{"compound": "low-density a-InGaZnO4 (ρ = 5.53 g/cm³)", "system": "O atom (bonded to 1 In, 1 Ga and 1 Zn; 2.68 Å from the defect) at an O vacancy (charge +2; the missing O was bonded to 1 In, 2 Ga and 1 Zn; nearest metals Ga at 2.1 Å, Ga at 2.2 Å, In at 2.5 Å, Zn at 2.8 Å and Ga at 3.7 Å)", "method": "r²SCAN", "remark": "such values missed their lab check; a learned potential made the glass", "oxygen-17 quadrupolar coupling C_Q [MHz]": 4.35, "η (EFG)": 0.54}
{"compound": "a-In–Ga–Zn–O with cation ratio In:Ga:Zn = 5:1:3", "system": "O atom (bonded to 4 In; 3.95 Å from the defect) at interstitial H (charge -1; as a hydroxyl; nearest metals Zn at 2.6 Å, In at 2.6 Å, Zn at 3.0 Å, In at 3.0 Å and In at 3.2 Å)", "method": "r²SCAN", "remark": "such values missed their lab check; a learned potential made the glass; it may ionize in a larger cell; metals trap two of the electrons, and in HSE06 such forms are almost never as stable as charge +1; includes a lasting rearrangement of the glass", "oxygen-17 quadrupolar coupling C_Q [MHz]": 3.11, "η (EFG)": 0.82}